Computed values

Calculations on the (10-11) surface plane of AlGa₈Ni₆ in R-3 (11.1 Å film) with r²SCAN yield a work function Φ of 4.65 eV.
Calculations on Al substituting for Ti in D019 Ti3In in P63/mmc (1 in 18) with MACE-MPA-0 (machine-learned potential) yield a ΔE_sub of -0.28 eV.
Calculations on Bi₂Ti₃HfP₂ in P3m1 with HSE06 yield a theoretical bandgap energy of 0.00 eV.
Calculations on the neutral hydrogen interstitial in Sn₃Y₁₀As₃ in P-62m (32-atom cell) with HSE06 yield an average DOS within approximately ±0.4 eV of the Fermi level of 0.538 states/eV per atom.